When Al (001)/YAlO3 (100) is calculated with r2SCAN+rVV10 with HSE06 band edges, the electron barrier height is 2.58 eV.